Simulation summary

r2SCAN+SOC gives CaAl2SiSn (space group P3m1) (on the lattice of SrAl2SiSn) a computed VBM–CBM gap of 0.0 eV.